| compound | space group | system | theory | remark | result |
|---|---|---|---|---|---|
| Cu5Ir4NiPt4 | P1 | - | PET-OMat-S (machine-learned potential) | - | bulk modulus K 213 GPa |
| (110)-oriented CoMn2Zn surface | P4mm | slab thickness = 8.0 Å | DFT (PBEsol) | doubtful | mean nearest-neighbour distance 2.381 angstrom; slab thickness between the outermost nuclei 6.496 angstrom; shortest interatomic distance d_min 2.273 angstrom |
| Tc2P3 | C2/m | neutral Tc vacancy (6-fold site), 30-atom cell, P-rich | r2SCAN+rVV10 | doubtful: it includes the strain energy of another functional's geometry | formation energy 1.8 eV |
| Sc6Te2Se | C2/m | neutral Se interstitial, 27-atom cell, from the pure elements | PET-OMat-S (machine-learned potential) | - | formation energy -1.0 eV |